bare Ru(0001), reaction RuO4 → RuO3* + O* at a full inhibitor layer of benzenethiol (bound by PhSH → C6H5* + S* + ½ H2; 1.9 per nm²), 1.57 nm² cell by rev-vdW-DF2//r2SCAN+rVV10 (remark: not checked against measurements) → ΔE‡ relative to the separated reactants -2.45 eV, ΔETS, inhibited minus uninhibited surface, each at its best site 2.09 eV
amorphous Si3N4 with 4.3 NH2 and 4.3 NH per nm², reaction [C11H19O2]* + MoO2Cl2 → Cl* + [C11H19O2]MoO2Cl at a full inhibitor layer of 2,2,6,6-tetramethyl-3,5-heptanedione (enol) (bound by Hthd + NH2* → C11H19O2* + NH3; 1.7 per nm²), less one molecule per cell,, 1.16 nm² cell by HSE06-D3(BJ)//r2SCAN+rVV10 (remark: not checked against measurements; its edge-sharing tetrahedra may be unusually reactive; one patch of a glass that a learned potential made; the reference layer relaxed to a lower form; the slab has a lower form) → ΔE‡ relative to the separated reactants 1.75 eV, energy barrier with respect to the adsorbed state 3.08 eV, final-state energy with products adsorbed, relative to reactants at infinite separation -1.30 eV, E(separated products) − E(separated reactants) 0.09 eV
amorphous SiO2 film surface with an areal OH density of 4.1/nm², reaction O-[C3H9Si]* + HfI4 → O-HfI3* + [C3H9Si]I at a full inhibitor layer of (dimethylamino)trimethylsilane (bound by SiMe3(NMe2) + H* → SiC3H9* + C2H7N; 2.8 per nm²), 1.45 nm² supercell by ωB97M-V//r2SCAN+rVV10 (remark: not checked against measurements; one patch of a glass that a learned potential made; the slab has a lower form) → ΔE‡ relative to the separated reactants 1.19 eV, energy barrier with respect to the adsorbed state 1.75 eV, final-state energy with products adsorbed, relative to reactants at infinite separation -0.51 eV, E(separated products) − E(separated reactants) -0.57 eV
clean W(110), reaction [C2H5O]* + HfCl4 → Cl* + [C2H5O]HfCl3 at a full inhibitor layer of ethanol (bound by EtOH → C2H5O* + ½ H2; 6.7 per nm²), less one molecule per cell,, 1.48 nm² supercell by rev-vdW-DF2//r2SCAN+rVV10 (remark: not checked against measurements; from a constrained structure, not a true saddle; the reference layer relaxed to a lower form; the top may be a constrained point on the way into the layer) → ΔE‡ relative to the separated reactants 0.84 eV
amorphous Al2O3 film surface with an areal OH density of 7.2/nm², reaction WF6 → WF5* + F*, 1.11 nm² supercell by ωB97M-V//r2SCAN+rVV10 (remark: r2SCAN+rVV10 missed its lab check on barriers; a higher saddle may lie on the way; one patch of a glass that a learned potential made; other bonds change too; the saddle may be that of another motion; the slab has a lower form) → ΔE‡ relative to the separated reactants -1.54 eV
hydroxylated monoclinic HfO2(-111) with 2.3 terminal and 2.3 bridging OH/nm², reaction O-H* + HfI4 → O-HfI3* + HI (first ligand exchange), 1.31 nm² surface cell by RPBE//r2SCAN+rVV10 (remark: r2SCAN+rVV10 missed its lab check on barriers; a higher saddle may lie on the way; a lower path may exist) → ΔETS with reactants at infinite separation as reference 0.40 eV, reverse activation energy from the adsorbed products 0.52 eV